First-principles data

## a-Ge19Te43S38 (at.%)
r2SCAN+rVV10 results
remark: a learned potential made the glass; the alloy has partly unmixed
static relative permittivity: 17.9

## a-(ZnO)0.655(Ga2O3)0.17(ZrO2)0.175
DFT-r2SCAN results
remark: a learned potential made the glass
static relative permittivity: 13.944

## amorphous Ge26Se56S18
DFT-r2SCAN results
remark: a learned potential made the glass
static relative permittivity: 6.902

## a-Ge25Te37Se38 (at.%)
DFT-r2SCAN results
remark: a learned potential made the glass
static relative permittivity: 14.172

## a-(Al2O3)0.648(Y2O3)0.257(SrO)0.095
DFT-r2SCAN results
remark: a learned potential made the glass
static relative permittivity: 11.546

## a-SnO2–In2O3–ZnO (76 mol% SnO2, 11.7 mol% In2O3, 12.3 mol% ZnO)
DFT-r2SCAN results
remark: a learned potential made the glass
static relative permittivity: 15.228

## a-In2O3–SnO2 (34.2 mol% In2O3, 65.8 mol% SnO2)
DFT-r2SCAN results
remark: a learned potential made the glass
static relative permittivity: 16.125

## amorphous Hf74Zr21Ti5 oxide
DFT-r2SCAN results
remark: a learned potential made the glass
static relative permittivity: 20.451